First-principles data

CdIn2SnAsP3 (#8) by HSE06 hybrid DFT (remark: doubtful: it includes the strain energy of another functional's geometry) => energy of mixing from CdIn2SnAs4 and CdIn2SnP4 in the I-42m structure 2.821 meV/atom